| formula | system | method | remark | +1/0 trap level above the germanium valence band edge [eV] | 0/-1 trap level above the germanium valence band edge [eV] |
|---|---|---|---|---|---|
| Ge vacancy near the SiO<sub>2</sub>/Ge(001) interface | 4.9 Å into the Ge from interface 1, at a site bonded to 4 Ge | TASK | one site in one model; one charge is only metastable; not converged with the cell's size; the same calculation in HSE06 missed its lab check | -0.41 | -0.03 |